Calculated properties

We ran SevenNet-l3i5 (machine-learned potential) on the (11-20) surface plane of Pb2MgS2Se (P-3m1) (t_film = 8.1 Å) and found that its surface energy is 0.21 J m-2.
When the (110) surface plane of rocksalt scandium monoselenide (Fm-3m) (t_film = 9.5 Å) is calculated with PET-MAD-S 1.6 (machine-learned potential), the surface energy is 0.94 J m-2.